[HSE06 hybrid DFT] monoclinic Rh2SrAs2 (001) [P21/c], 8.4 Å film: calculated bandgap = 0.00 eV
[EV93] monoclinic NbCaBa2O6 (010) [C2/m], 8.9 Å film: calculated bandgap = 0.00 eV
[HSE06 hybrid DFT] trigonal GaMnMoC [P-3m1]: calculated bandgap = 0.00 eV
[DFT-LDA] Li2TlI2Cl [I-42m]: calculated bandgap = 2.44 eV
[HSEsol+SOC] In2AgNi2, (0001)-oriented slab, about 10 Å thick (on the ordered crystal's own axes): calculated bandgap = 0.00 eV
[GGA-PBEsol] orthorhombic ZrRb2Br3Cl3 [Fmm2]: calculated bandgap = 2.72 eV
[DD-r²SCANH] cubic NbCrBa2O6 [Fm-3m] (remark: not the ground state): calculated bandgap = 3.76 eV
[r2SCAN meta-GGA] tetragonal Ga3Mn2 (110) [P4/m], 8.5 Å film: calculated bandgap = 0.00 eV
[HSE06 hybrid DFT] rhombohedral Al2CuAg2 (10-11) [R-3m], 9.9 Å film: calculated bandgap = 0.00 eV
[HSE06 hybrid DFT] orthorhombic CuAgCa4N2 (010) [Amm2], 3.5 Å film: calculated bandgap = 0.61 eV
[HSE12s] trigonal ZnBeTe2 (11-20) [P3m1], 10.3 Å film: calculated bandgap = 2.69 eV
[r2SCAN meta-GGA] Ni6Sc2Si, (0001)-oriented slab, about 11 Å thick (on the ordered crystal's own axes), with Pt for the outermost Ni: calculated bandgap = 0.00 eV
[HISS] orthorhombic strontium zirconium selenide [Pnma]: calculated bandgap = 1.13 eV
[HSE06 hybrid DFT] cubic ordered W0.25Mo0.75 (110) [Fm-3m], 6.7 Å film: calculated bandgap = 0.00 eV
[WC] monoclinic Zn2GeSi2O8 [C2/m]: calculated bandgap = 2.16 eV
[HSE12s] orthorhombic In2PdSc [Cmcm]: calculated bandgap = 0.00 eV